First-principles data

Compound  Space group  Theory  Remark  Excess enthalpy over a mechanical mixture of Pmmm SnGeO4 and Pmmm SnSiO4 [meV/atom]
Sn2SiGeO8  No. 47  SevenNet-0+D3(BJ) (machine-learned potential)  doubtful: the cell and its end members may not have kept one structure  -4.937